substitutional point defect Se_N in an unsupported h-BN monolayer by r2SCAN+rVV10 + spin-orbit coupling (remark: the conduction band edge is a weakly bound state; such values missed their lab check) => (+1/0) charge transition level below the CBM 2.71 eV, (0/-1) charge transition level below the CBM 1.22 eV
cubic rocksalt (B1) ZnO with 16.7% beryllium substitution on the cation sublattice, fully relaxed, single Zn40Be8O48 SQS by r2SCAN+rVV10 (remark: this method missed its lab check) => ΔE vs. wurtzite (B4) 264.2 meV per formula unit
gas-phase dissociative electron attachment e⁻ + Si(O)Me → SiO + CH3⁻ by ωB97M-V//ωB97X-D3(BJ) (remark: not checked against measurements) => 0 K thermochemical limit for the reaction 0.81 eV
reactant complex of the gas-phase reaction MoOF4 + cyclo[NHSiH2NHSiH2] → Mo(cyclo[NSiH2NHSiH2])(OH)F4, singlet; second reactant: a molecular model of a silazane ring of two Si; surface modeled: silicon nitride by PBE0-D3(BJ)//ωB97X-D3(BJ) (remark: not checked against measurements; a structure keeps a stray imaginary mode) => enthalpy change from the free reactants at 298 K -38.5 kJ/mol